{"formula": "bare silicon (001) surface with a 2×1 reconstruction", "case": "band of the Ge-H stretch of GeH3 bonded to Si (the lower in wavenumber of 2 such; one mode per cell) at the reacting site after the step GeH4(g) → GeH3* + H* (at the two atoms of one dimer (bare Si and bare Sn)), 2.4 nm² cell", "xc": "rev-vdW-DF2", "remark": "not checked against measurements; the product may have lower forms", "infrared intensity (per cell, field normal to the surface) [km/mol]": 8.1}
{"formula": "IrO2", "sg": "#136", "case": "Sn-for-Ir substitution", "xc": "r²SCAN", "Bader charge of Sn [e]": 2.61, "magnetic moment of Sn [μB]": 0, "relaxation volume [Å³]": 4.4, "shortest Sn-O distance [Å]": 2.01}
{"formula": "amorphous InGaZnO_x (In/Ga/Zn molar ratio 2/3/1)", "case": "In atom (bonded to 6 O at 2.08 to 2.28 Å), defect-free, quenched sample 3", "xc": "HSE06 on r²SCAN geometries", "remark": "such values missed their lab check, which had only other elements; a learned potential made the glass", "quadrupole coupling C_Q of ¹¹⁵In [MHz]": 243}
{"formula": "SiC", "sg": "P63mc", "case": "interstitial Li at the C core of the Frank partial of vacancy type, 4H polytype, Burgers vector 1/4[0001], line along ⟨11-20⟩, fault plane (0001), lowest core structure found, one defect per 12.3 Å of line", "xc": "HSE06 on r²SCAN geometries", "remark": "the same calculation in r2SCAN missed its lab check in Si", "binding energy to the dislocation (positive if they attract, Fermi level at mid-gap, charge 0 at the core and +1 in the bulk) [eV]": 1.40, "binding energy to the dislocation (positive if they attract, charge +1) [eV]": 1.04}
{"formula": "CH3N(CH3)CH2CHNCH2(ads) → CH3N(CH3)CH2CHNCH(ads) + H(ads) on Al-terminated NiAl(100)", "xc": "harmonic transition-state theory on rev-vdW-DF2", "remark": "this method missed its lab check on barriers", "log10 of the forward rate constant in s⁻¹ (200 °C)": 9.7, "log10 of the forward rate constant in s⁻¹ (300 °C)": 10.2, "log10 of the forward rate constant in s⁻¹ (400 °C)": 10.6, "log10 of the backward rate constant in s⁻¹ (300 °C, per site at unit coverages)": 8.2}
{"formula": "low quartz (SiO2)", "case": "defect pair of a P-for-Si substitution and a Si vacancy defect, net spin 1 μB at charge -2 and 0 μB at charge -3, in a metastable form at charge -2", "xc": "DD-r²SCAN", "remark": "one charge is never the lowest (negative U); an unsure charge correction; such values missed their lab check", "emission width at 0 K (electron capture at charge -2) [eV]": 0.61, "emission width at 0 K (hole capture at charge -3) [eV]": 0.62}
{"formula": "clean (10-10) surface of InN", "case": "reaction AlCl3(g) → AlCl2* + Cl* (dissociative adsorption; AlCl2 goes to the N atom and Cl to the In atom) at two bonded surface atoms (bare In and bare N), 1.61 nm² cell", "xc": "r²SCAN+rVV10", "remark": "the saddle may be that of another motion", "Bader charge of the reacting In atom at the transition state [e]": 1.59, "Bader charge of the reacting N atom at the transition state [e]": -1.90, "Bader charge of the reacting Al atom at the transition state [e]": 2.43, "Bader charge of the reacting Cl atom at the transition state [e]": -0.64}
{"formula": "amorphous In-Zn oxide (In:Zn = 1:1)", "case": "Zn atom (bonded to 4 O; 3.31 Å from the defect) at an O vacancy holding one H (charge +1; as H on metal; the missing O was bonded to 1 In and 2 Zn; nearest metals Zn at 1.7 Å, Zn at 1.9 Å, In at 2.2 Å, Zn at 3.3 Å and Zn at 3.5 Å)", "xc": "HSE06 on r²SCAN geometries", "remark": "such values missed their lab check; a learned potential made the glass", "quadrupole coupling C_Q of ⁶⁷Zn [MHz]": 16.9}
{"formula": "HfZrO4", "sg": "#7", "case": "defect pair of a Sr-for-Hf substitution and a Ta-for-Hf substitution, polar orthorhombic phase, Hf and Zr in alternate (001) planes, charge 0, spin 1/2, about C1 symmetry, nucleus: Ta with 7 O at 1.85 to 2.28 Å, part of the defect, 3.74 Å from the atom with the most spin", "xc": "PBEsol on HSE06 geometries", "remark": "transition-metal guests' couplings missed their lab check; this charge is never the stable one; the PAW potential made test molecules' isotropic parts too large; the isotropic part lacks core polarization", "isotropic ¹⁸¹Ta hyperfine coupling a [MHz]": -0.74}
{"formula": "amorphous In-Ga-Zn oxide (In:Ga:Zn = 1:1:2)", "case": "In atom (bonded to 5 O; 3.67 Å from the defect) at interstitial H (charge +1; as a hydroxyl; nearest metals Ga at 2.5 Å, In at 2.7 Å, Zn at 2.7 Å, Zn at 2.7 Å and Zn at 2.9 Å)", "xc": "LAK on r²SCAN geometries", "remark": "such values missed their lab check, which had only other elements; a learned potential made the glass", "quadrupole coupling C_Q of ¹¹⁵In [MHz]": -131}
{"formula": "hydroxylated (0001) surface of α-Al2O3 with a bridging OH density of 15.3 nm⁻²", "case": "reaction O-H* + Ni(iPr-amd)2 → O-Ni(iPr-amd)* + HiPr-amd (first ligand exchange; iPr-amd = N,N'-diisopropylacetamidinato), 1.37 nm² cell", "xc": "r²SCAN+rVV10", "length of the new Ni-O bond in the product [Å]": 1.88}
{"formula": "MoHCp(CO)3 adsorbed on Mo(110) precovered with 11.4 H per nm²", "case": "1.75 nm² cell", "xc": "rev-vdW-DF2", "remark": "it may split as it lands", "shortest bond from adsorbate Mo to surface Mo [Å]": 2.75, "shortest bond from adsorbate C to surface Mo [Å]": 2.11, "shortest bond from adsorbate O to surface Mo [Å]": 2.13, "shortest bond from adsorbate H to surface Mo [Å]": 1.89, "longest Mo-C bond length within the adsorbate [Å]": 2.37, "longest C-C bond length within the adsorbate [Å]": 1.43}
{"formula": "beta-Si3N4", "sg": "P63/m", "case": "C on N's site next to Si on N's site, charge +1, spin 1/2, on the N site with 3 Si at a mean 1.73 Å and the N site with 3 Si at a mean 1.73 Å, about C1 symmetry, nucleus: Si with 1 C at 1.88 Å and 3 Si at 2.21 to 2.32 Å, part of the defect and with the most spin", "xc": "r²SCAN on HSE06 geometries", "remark": "this charge is never the stable one; the isotropic part lacks core polarization", "isotropic ²⁹Si hyperfine coupling a [MHz]": -15.9, "axial ²⁹Si hyperfine coupling b (A∥ = a + 2b) [MHz]": -53.4}
{"formula": "a-GaZnO (Ga:Zn = 1:5)", "case": "Zn atom (bonded to 4 O at 1.91 to 2.40 Å), defect-free, quenched sample 5", "xc": "HSE06 on r²SCAN geometries", "remark": "such values missed their lab check; a learned potential made the glass", "quadrupole coupling C_Q of ⁶⁷Zn [MHz]": 44.6}
{"formula": "rearranged form of bare monoclinic HfO2(001), then modified (O replaced by 2 F: 0.9 per nm²)", "case": "recoil ejection of F from the surface, kick along the outward normal to the F atom, which has 2 F-Hf bonds to the surface and is outermost, 1.06 nm² cell at 0 K, one trajectory after a recoil of 8.717 eV", "xc": "r²SCAN molecular dynamics", "remark": "the fragment may still share charge with the slab where its flight was stopped", "greatest force pulling the F back [eV/Å]": 3.38, "rise of the F at the greatest force [Å]": 0.72, "angle of its flight from the normal (as the F comes clear) [degrees]": 16, "kinetic energy of its lateral motion (as the F comes clear) [eV]": 0.17, "kinetic energy of the slab (as the F comes clear) [eV]": 0.35, "largest displacement in the slab (as the F comes clear) [Å]": 0.50}
{"formula": "monoclinic ZrO2", "sg": "#14", "case": "defect pair of a Ga-for-Zr substitution and a Ge-for-Zr substitution, charge 0, spin 1/2, about C1 symmetry, nucleus: O with 1 Ge at 1.88 Å and 1 Zr at 2.37 Å, with the most spin", "xc": "HSE", "remark": "a lower, rearranged state exists", "principal ¹⁷O hyperfine value (smallest in size) [MHz]": 19.1, "principal ¹⁷O hyperfine value (middle in size) [MHz]": 21.0, "principal ¹⁷O hyperfine value (largest in size) [MHz]": -263, "core-polarization part of the isotropic ¹⁷O hyperfine coupling [MHz]": 81.6}